LDA predicts that a (110) slab of monoclinic AlNbO$_{4}$ (10.7 Å thick film) has an electron affinity of 4.0 eV. SevenNet-l3i5 (machine-learned potential) predicts that SrCaIrPtSn$_{4}$ [Amm2, no. 38] has a volume of 24 Å³/atom. r2SCAN gives a (010) slab of MgY$_{3}$Pd$_{2}$CuAl$_{2}$ [Amm2, no. 38] (18.5 Å thick film) a surface energy of 1.5 J/m2. BEEF-vdW predicts that HfZrNb$_{2}$N$_{4}$ [P3m1, no. 156] has a density of states within about 0.4 eV of the Fermi level of 0.287 states/eV per atom. r2SCAN gives Al substituting for Ga (Al$_{Ga}$) in YCoGa [P31m, no. 157] (1 out of 9) (remark: doubtful: the cells may differ in a second way, such as a distortion that only some of them made, so their differences needn't come from the stated change) a lattice constant a of 6.899 Å, a lattice constant c of 3.788 Å and a mean distance from the doped site to its 12 nearest neighbours of 2.888 Å. vdW-DF3-opt1 gives a neutral vacant P site (Va$_{P}$) (site 2 of 2) in Y$_{8}$P$_{3}$S$_{4}$ [C2/m, no. 12] (supercell of 30 atoms) a density of states within about 0.4 eV of the Fermi level of 0.431 states/eV per atom. r2SCAN gives a neutral vacant Pd site (Va$_{Pd}$) (next to 6 Ag, 2 Mg and 4 Pd) in MgPd$_{6}$Ag$_{5}$ [C2/m, no. 12] (supercell of 36 atoms) a mean outward shift of the defect site's first shell of neighbours of -0.026 Å and a largest shift of a host atom of 0.052 Å. r2SCAN gives a (001) slab of Pd$_{6}$Au$_{3}$In$_{2}$Sb [Immm, no. 71] (19.3 Å thick film) a mean distance to the nearest neighbour of 2.745 Å, a distance between the film's outermost nuclei of 17.66 Å and a shortest distance between two atoms of 2.655 Å. r2SCAN predicts that neutral antisite Si on the C sublattice (Si$_{C}$) (site 2 of 2) in Ge$_{2}$Si$_{3}$C$_{3}$ [Amm2, no. 38] (supercell of 32 atoms) has a density of states within about 0.4 eV of the Fermi level of 0.101 states/eV per atom. HSE06 predicts that a neutral vacant O site (Va$_{O}$) (next to 1 Ge and 2 Sn) in HfSn$_{2}$GeO$_{8}$ [P$\bar{4}$m2, no. 115] (supercell of 24 atoms) has a theoretical widest gap near the Fermi level of 2.122 eV and a theoretical gap between filled and empty levels of 2.122 eV. r2SCAN+rVV10 predicts that Ni substituting for Pd in HfZr2Pd [P4/mmm] (1 in 8) has a density of states within about 0.4 eV of the Fermi level of 0.902 states/eV per atom. r2SCAN gives an atomically thin sheet of Ag$_{2}$CdP$_{2}$S$_{6}$ an electron affinity of 3.9 eV. r2SCAN+rVV10 gives Ba$_{6}$NiCu [P$\bar{3}$1c, no. 163] a theoretical band gap of 0.0 eV. r2SCAN predicts that Mn$_{4}$CoCu$_{7}$Al$_{4}$ [P$\bar{4}$3m, no. 215] (remark: doubtful: it includes the strain energy of another functional's geometry) has an energy of mixing from MnCo2Al and MnCu2Al in the Fm-3m structure of 4.985 meV/atom. WC predicts that Sn substituting for Ga (Sn$_{Ga}$) in InGa$_{2}$ [Fd$\bar{3}$m, no. 227] (1 out of 16) (remark: doubtful) has a density of states within about 0.4 eV of the Fermi level of 0.433 states/eV per atom. SevenNet-l3i5 (machine-learned potential) gives a (010) slab of GaAlAsSb [Pmm2, no. 25] (10.5 Å thick film) a surface energy of 0.5 J/m2. mBEEF predicts that a (110) slab of HfCrFeAl [F$\bar{4}$3m, no. 216] (4.3 Å thick film) (remark: doubtful: it includes the strain energy of another functional's geometry) has a surface energy of 2.2 J/m2. PBEsol+U gives the (10-10) facet of β1-potassium hexafluorouranate(IV) (5.7 Å thick) (remark: doubtful: it includes the strain energy of another functional's geometry) a surface energy of 0.3 J/m2. r2SCAN gives Na substituting for Ca (Na$_{Ca}$) in SrCaSn$_{2}$O$_{6}$ [Pmn2$_{1}$, no. 31] (1 out of 4) a substitution energy of 5.3 eV. WC predicts that a (10$\bar{1}$0) slab of Ti$_{5}$Co [P6$_{3}$/mmc, no. 194] (14.1 Å thick film) has a density of states within about 0.2 eV of the Fermi level of 1.221 states/eV per atom. PBEsol predicts that the (100) surface of AgInSe2 [Pna21] (14.6 Å film) has an ionization energy of 5.6 eV. r2SCAN+SOC predicts that the (001) surface of Ra2AuO3 [Immm] (13.4 Å film) has a surface energy of 0.5 J/m2. HSE06 predicts that a neutral O interstitial (O$_{i}$) in scheelite-type KReO$_{4}$ (supercell of 24 atoms) has a theoretical widest gap near the Fermi level of 4.574 eV and a theoretical gap between filled and empty levels of 4.574 eV. HSE12 gives an atomically thin sheet of In$_{2}$Te$_{5}$(II) [C2/c, no. 15] (2L) a theoretical band gap of 1.7 eV.